Simulation summary

With r²SCAN+rVV10, we obtain for NaTlPuCl6 [P-31c] a conduction-band effective mass parallel to the ab plane of 28 m0 and an electron mass parallel to the c-axis of 27 m0. Calculations on Ni9Ga2Ge [P4/mmm] with r²SCAN yield a spectral reflectance R(λ) at 450 nm of 62 %, a spectral reflectance R(λ) at 550 nm of 69 %, a spectral reflectance R(λ) at 633 nm of 68 % and a spectral reflectance R(λ) at 650 nm of 69 %.